PBEsol run on Ni6SnSi (P4/mmm), partner: Cu(111) finished: DFT-PBEsol W_adh for the interface with Cu(111) = 3.29 J/m², Wad/W_coh with Cu(111) (PBEsol) = 1.00, interface energy with Cu(111) (PBEsol) = 0.27 J/m²